Computed values

| crystal | case | theory | remark | result |
|---|---|---|---|---|
| clean Mo(110) surface | reaction Hf(NMe2)4 → C8H23HfN4* + H* (by C-H scission; Hf(NMe2)4 = tetrakis(dimethylamido)hafnium) at a full inhibitor layer of aniline (bound by aniline → C6H6N* + ½ H2; 2.6 per nm²), 1.54 nm² supercell, gas pressure 10 Pa | transition-state theory on r2SCAN+rVV10 | not checked against measurements; with estimated vibrations | log10 of the forward prefactor in s⁻¹ at 250 °C, with the adsorbed state as the initial state 9.1; log10 of the surface reaction rate constant relative to the adsorbed state, k in s⁻¹, T = 250 °C -5.2 |
| bare W(110) | reaction Hf(NMe2)4 → C8H23HfN4* + H* (by C-H scission; Hf(NMe2)4 = tetrakis(dimethylamido)hafnium) at a full inhibitor layer of trichloro(propyl)silane (bound by Si(nPr)Cl3 → SiC3H7* + 3 Cl*; 1.3 per nm²), 1.48 nm² cell, gas at 10 Pa | transition-state theory on r2SCAN+rVV10 | not checked against measurements; the inhibitors move aside, over an unknown barrier; with estimated vibrations | log10 of the forward prefactor in s⁻¹ at 250 °C, with the adsorbed state as the initial state 13.1; log10 of the surface reaction rate constant relative to the adsorbed state, k in s⁻¹, T = 250 °C 2.8 |
| clean Cu(111) surface | reaction [C2H3O2]* + MoCl5 → Cl* + [C2H3O2]MoCl4* at a full inhibitor layer of acetic acid (bound by AcOH → C2H3O2* + ½ H2; 6.7 per nm²), 1.48 nm² supercell, gas pressure 10 Pa | transition-state theory on r2SCAN+rVV10 | not checked against measurements; a higher saddle may lie on the way; an unconfirmed saddle; the adsorbed precursor is ionized, so this holds only at about one per cell; with estimated vibrations | log10 of the forward prefactor in s⁻¹ at 400 °C, with the adsorbed state as the initial state 12.4; log10 of the surface reaction rate constant relative to the adsorbed state, k in s⁻¹, T = 400 °C 4.2 |
| methylated a-SiO2 slab modeling SiOCH, bearing 2.8 Si-CH3 groups and 1.4 OH groups per nm² | reaction O-[C3H9Si]* + CoCp2 → O-Co(C5H5)* + [C3H9Si]C5H5 (CoCp2 = bis(cyclopentadienyl)cobalt) at a full inhibitor layer of (dimethylamino)trimethylsilane (bound by SiMe3(NMe2) + H* → SiC3H9* + C2H7N; 0.7 per nm²), 1.45 nm² supercell, gas pressure 10 Pa | transition-state theory on r2SCAN+rVV10 | not checked against measurements; a higher saddle may lie on the way; from a constrained structure, not a true saddle; one patch of a glass that a learned potential made; the slab may have a lower form; with estimated vibrations | log10 of the forward prefactor in s⁻¹ at 250 °C, with the adsorbed state as the initial state 12.1; log10 of the surface reaction rate constant relative to the adsorbed state, k in s⁻¹, T = 250 °C -15.4 |
| bare Ru(0001) | reaction Ti(NMe2)4 → C8H23N4Ti* + H* (by C-H scission; Ti(NMe2)4 = tetrakis(dimethylamido)titanium) at a full inhibitor layer of acetylacetone (enol) (bound by Hacac → C5H7O2* + ½ H2; 2.5 per nm²), less one molecule per cell,, 1.57 nm² cell, gas at 10 Pa | transition-state theory on r2SCAN+rVV10 | not checked against measurements; with estimated vibrations | log10 of the forward prefactor in s⁻¹ at 250 °C, with the adsorbed state as the initial state 8.1; log10 of the surface reaction rate constant relative to the adsorbed state, k in s⁻¹, T = 250 °C 5.0 |
| a-Al2O3 surface terminated by OH (7.2 nm⁻²), with Ru(dmbd)(CO)2 chemisorbed through loss of CO from Ru(dmbd)(CO)3 | reaction Ru(dmbd)(CO)2* + H2 → Ru(dmbd)(CO)(H2)* + CO (with the co-reactant's H-H bond parted), 1.11 nm² supercell, gas pressure 10 Pa | transition-state theory on r2SCAN+rVV10 | not checked against measurements; one patch of a glass that a learned potential made; the slab has a lower form; with estimated vibrations | log10 of the forward prefactor in s⁻¹ at 250 °C, with the adsorbed state as the initial state 10.2; log10 of the surface reaction rate constant relative to the adsorbed state, k in s⁻¹, T = 250 °C -7.2 |
| amorphous Si3N4 with 4.3 NH2 and 4.3 NH per nm² | reaction [C2F3O2]* + Ru(tmm)(CO)3 → [C2F3O2]Ru(tmm)(CO)2* + CO (Ru(tmm)(CO)3 = tricarbonyl(trimethylenemethane)ruthenium) at a full inhibitor layer of CF3COOH (bound by CF3COOH + NH2* → C2O2F3* + NH3; 3.4 per nm²), less one molecule per cell,, 1.16 nm² cell, gas at 10 Pa | transition-state theory on r2SCAN+rVV10 | not checked against measurements; an unconfirmed saddle; its edge-sharing tetrahedra may be unusually reactive; one patch of a glass that a learned potential made; the slab has a lower form; with estimated vibrations | log10 of the forward prefactor in s⁻¹ at 250 °C, with the adsorbed state as the initial state 13.5; log10 of the surface reaction rate constant relative to the adsorbed state, k in s⁻¹, T = 250 °C -4.7 |
| a-Ta2O5 slab with 4.7 surface OH per nm² | reaction HfCp2Cl2 → HfC10H10Cl* + Cl* (HfCp2Cl2 = dichlorobis(cyclopentadienyl)hafnium), 1.27 nm² supercell, gas pressure 10 Pa | transition-state theory on r2SCAN+rVV10 | this method missed its lab check on sticking probabilities; one patch of a glass that a learned potential made; the slab has a lower form; with estimated vibrations | log10 of the forward prefactor in s⁻¹ at 250 °C, with the adsorbed state as the initial state 12.0; log10 of the surface reaction rate constant relative to the adsorbed state, k in s⁻¹, T = 250 °C 4.8 |
| bare TiN(100) slab | reaction [C5H4N]* + RuCp2 → C5H5* + [C5H4N]Ru(C5H5)* (RuCp2 = bis(cyclopentadienyl)ruthenium) at a full inhibitor layer of pyridine (bound by pyridine → C5H4N* + ½ H2; 4.5 per nm²), 1.78 nm² supercell, gas pressure 10 Pa | transition-state theory on r2SCAN+rVV10 | not checked against measurements; from a constrained structure, not a true saddle; with estimated vibrations | log10 of the forward prefactor in s⁻¹ at 250 °C, with the adsorbed state as the initial state 12.8; log10 of the surface reaction rate constant relative to the adsorbed state, k in s⁻¹, T = 250 °C -46.1 |
| clean (001) surface of C54-type TiSi2 | reaction MoCl5 → MoCl5* (between the inhibitors) at a full inhibitor layer of butylphosphonic acid (bound by BuPO3H2 → PC4H10O3* + H*; 3.8 per nm²), 1.57 nm² supercell, gas pressure 10 Pa | transition-state theory on r2SCAN+rVV10 | not checked against measurements; each molecule is taken to wait as the bound ion; from a constrained structure, not a true saddle; the adsorbed precursor is ionized, so this holds only at about one per cell; the slab has a lower form; the top may be a constrained point on the way into the layer; with estimated vibrations | log10 of the forward prefactor in s⁻¹ at 400 °C, with the adsorbed state as the initial state 12.2; log10 of the surface reaction rate constant relative to the adsorbed state, k in s⁻¹, T = 400 °C 8.0 |
| amorphous HfO2 with 6.7 OH per nm² | reaction C3H9Si* + H2O → C3H10OSi + H* at a full inhibitor layer of (diethylamino)trimethylsilane (bound by SiMe3(NEt2) + H* → SiC3H9* + C4H11N; 2.5 per nm²), 1.19 nm² cell, gas at 10 Pa | transition-state theory on r2SCAN+rVV10 | this method missed its lab check on layers' densities and losses; one patch of a glass that a learned potential made; with estimated vibrations | log10 of the forward prefactor in s⁻¹ at 250 °C, with the adsorbed state as the initial state 12.0; log10 of the surface reaction rate constant relative to the adsorbed state, k in s⁻¹, T = 250 °C -6.6 |
| disordered RuO2 layer on Ru(0001), with 3.8 OH per nm² (a model of ruthenium's native oxide) | reaction O-[C3H9Si]* + MoCl5 → O-MoCl4* + [C3H9Si]Cl at a full inhibitor layer of (dimethylamino)trimethylsilane (bound by SiMe3(NMe2) + H* → SiC3H9* + C2H7N; 2.5 per nm²), less one molecule per cell,, 1.57 nm² supercell, gas pressure 10 Pa | transition-state theory on r2SCAN+rVV10 | not checked against measurements; a surface atom is drawn up, over an unknown barrier; an unconfirmed saddle; one patch of a glass that a learned potential made; other bonds change too; with estimated vibrations | log10 of the forward prefactor in s⁻¹ at 400 °C, with the adsorbed state as the initial state 13.2; log10 of the surface reaction rate constant relative to the adsorbed state, k in s⁻¹, T = 400 °C -3.8 |
| H-terminated Si(100)-(2×1), one H per surface dimer atom | reaction Si-H* + Ge2H6 → Si-GeH2(GeH3)* + H2, 1.18 nm² supercell, gas pressure 10 Pa | transition-state theory on r2SCAN+rVV10 | this method missed its lab check on sticking probabilities; with estimated vibrations | log10 of the forward prefactor in s⁻¹ at 250 °C, with the adsorbed state as the initial state 13.0; log10 of the surface reaction rate constant relative to the adsorbed state, k in s⁻¹, T = 250 °C -8.6 |
| a-TiO2 slab with 4.1 surface OH per nm² | reaction O-H* + MoO2Cl2 → O-MoO2Cl* + HCl at a full inhibitor layer of butylphosphonic acid (bound by BuPO3H2 + OH* → PC4H10O3* + H2O; 3.4 per nm²), 1.46 nm² supercell, gas pressure 10 Pa | transition-state theory on r2SCAN+rVV10 | not checked against measurements; a higher saddle may lie on the way; an unconfirmed saddle; one patch of a glass that a learned potential made; with estimated vibrations | log10 of the forward prefactor in s⁻¹ at 400 °C, with the adsorbed state as the initial state 13.2; log10 of the surface reaction rate constant relative to the adsorbed state, k in s⁻¹, T = 400 °C -8.5 |